ordered Ba0.5Ca1.5AuO2Cl (Pm, No. 6) | HSE06 hybrid DFT | avg. distance from Ba to its 3 NNs: 2.491 Å | avg. distance from Ca to its 3 NNs: 2.280 Å
BaSr3N2FBr (P2/m, No. 10) | HSE06 hybrid DFT | avg. distance from Ba to its 3 NNs: 2.725 Å | avg. distance from Sr to its 3 NNs: 2.618 Å